Calculated properties

With MACE-MPA-0 (machine-learned potential), we obtain for Ti$_5$Cu$_2$Ni (I4/mmm) (remark: doubtful: the cell and its end members may not have kept one structure) an energy relative to the composition-weighted average of Ti$_5$Ni$_3$ and Ti$_5$Cu$_3$ in their Im$\bar{3}$m forms of -2.386 meV atom⁻¹.